DFT results

## Ti2CrRh2CoAl2 [P-4m2, #115]
DFT-PBEsol results
remark: doubtful
density of states within about 0.4 eV of the Fermi level: 0.557 states/eV per atom
largest spin moment on one atom: 1.675 μB

## Pb6Sn2S7Se [Pmmm, #47], In at the Sn position (InSn), 1 of 4 replaced
DFT-PBEsol results
remark: doubtful: it includes the strain energy of another functional's geometry
substitution energy: 0.31 eV

## Ti2MoAl5 [P4/mmm, #123], neutral Ti antisite on the Al site (TiAl) (next to 8 Al and 4 Mo), pure-element reservoirs, 32-atom supercell
TM results
remark: doubtful: it includes the strain energy of another functional's geometry
defect formation energy: -0.51 eV

## Cu5Ge [C2/m, #12]
hybrid DFT (HSE06) results
density of states within about 0.2 eV of the Fermi level: 0.223 states/eV per atom

## Ta4AlSi [P4/mcc, #124]
r²SCAN+D3(BJ)-ATM results
density of states within about 0.4 eV of the Fermi level: 0.547 states/eV per atom

## CaPt2In [P6_3/mmc, #194], Zr at the Ca position (ZrCa), 1 of 8 replaced
optB88-vdW results
density of states within about 0.4 eV of the Fermi level: 0.434 states/eV per atom

## GaSBr [Pmn2_1, #31]
HISS+SOC results
calculated band gap: 3.88 eV

## Mg14InBi [P4/mmm, #123], neutral Mg-site vacancy (VMg) (site 1 of 5), periodic cell with 32 atoms
DFT (r2SCAN) results
density of states within about 0.4 eV of the Fermi level: 0.369 states/eV per atom

## monoclinic CaGe2O5, Co at the Ca position (CoCa), 1 of 4 replaced
DFT (r2SCAN) results
calculated widest gap near the Fermi level: 2.101 eV
calculated gap between filled and empty levels: 2.101 eV

## Sc4ZnS2 [P2_1/m, #11], N at the S position (NS), 1 of 8 replaced
hybrid DFT (HSE06) results
density of states within about 0.4 eV of the Fermi level: 0.445 states/eV per atom

## TiAu, film, in (100) orientation,, approximately 14 Å thick
SOGGA results
net moment: 0.33 μB/atom

## Sn3Br2I4 [P-3m1, #164]
DFT (r2SCAN) results
remark: doubtful: it includes the strain energy of another functional's geometry
energy of formation: -0.76 eV/atom

## In9SnBi2 [P4/mmm], neutral In-on-Bi antisite, 24-atom cell
r²SCAN+SOC results
remark: doubtful: the cells may differ in a second way, such as a distortion that only some of them made, so their differences needn't come from the stated change
density of states within about 0.4 eV of the Fermi level: 0.440 states/eV per atom

## Cs2BaSn2S4 [C2/m, #12], (010) surface, film thickness 8.3 Å
HISS results
electron affinity: 1.68 eV

## In3Bi3Te5Se [Cm, #8]
MACE-MPA-0 (machine-learned potential) results
shear modulus (Hill average): 11.50 GPa
Young's modulus (Hill average): 30.14 GPa
highest zone-centre vibration of the computed cell: 130.8 cm⁻¹
energy of mixing from InBiTe2 and InBiSe2 in the R3m structure: 6.227 meV/atom
Poisson's ratio (Hill average): 0.310
longitudinal speed of sound in a polycrystal: 2.499 km/s

## hexagonal LaH3O3 [P6_3/m, #176], (0001) surface, film thickness 3.8 Å
PET-OMat-S (machine-learned potential) results
surface energy: 0.30 J/m2

## TiMo3, film, in (010) orientation,, approx. thickness: 9 Å, orientation: {110} (parent cubic basis), substitution: Nb for outermost Ti
hybrid DFT (HSE06) results
work function: 4.58 eV

## hexagonal GaTe, Mg at the Te position (MgTe), 1 of 16 replaced
DFT (LDA) results
remark: doubtful: it includes the strain energy of another functional's geometry
substitution energy: 1.87 eV

## YB2C [Pbam, #55], S at the B position (SB) (next to 1 B and 2 C), 1 of 16 replaced
DFT (r2SCAN) results
density of states within about 0.4 eV of the Fermi level: 0.210 states/eV per atom

## 4H-AgI, nanosheet, 3L
rVV10 results
ionization energy: 5.79 eV

## CaAgZn4 [F-43m, #216]
r²SCAN-L results
density of states within about 0.4 eV of the Fermi level: 0.392 states/eV per atom

## Nb14VSn [P4/mmm, #123], Mo at the Nb position (Mo_Nb) (site 3 of 5), 1 of 28 replaced
hybrid DFT (HSE06) results
density of states within about 0.4 eV of the Fermi level: 0.891 states/eV per atom

## C15 NbCo2 [Fd-3m], Ir substituting for Nb, 1 in 8
DFT (r2SCAN) results
remark: doubtful
net spin moment of the cell: 27.46 μB
largest spin moment on one atom: 1.877 μB

## MnFe7 [Cmmm, #65], (010) surface, film thickness 3.9 Å
PBEsol+DMFT results
largest lasting moment of a d shell in the paramagnet: 2.081 μB
largest instantaneous moment of a d shell: 2.525 μB